## SiCl₄ adsorbate on clean α-quartz SiO₂(0001), siloxane-terminated, undissociated, 0.70 molecules/nm²
r²SCAN+rVV10 results
shortest nonbonded distance from adsorbate Cl to surface Si: 3.68 Å
largest change in Si-Cl bond length on adsorption: 0.003 Å